Computed values

Crystal	Space group	Case	Theory	Remark	Result
zinc sulfide	F-43m	Hf interstitial migration, zinc-blende, +4 charge state	r²SCAN	In r2SCAN a form with the displaced host atom further from the guest, or the host further rearranged, lies up to 0.3 eV below the lowest compact form	migration barrier (in all three dimensions) 0.89 eV
(01-12) Ba2LaFe3O9 surface	P-3m1	terminated by half a plane of O over LaFeO, from the bulk band edges	HSE	-	electron affinity 4.58 eV
ilmenite-type lithium niobate	R-3	N_O defect	r2SCAN with HSE06 band edges	further charges may be stable	emission width at 300 K (electron capture at charge 0) 0.75 eV
Ca5ZnO6	C2/m	H_i defect	HSE	-	transition level above valence band (+1/-1) 3.84 eV; transition level below conduction band (+1/-1) 1.31 eV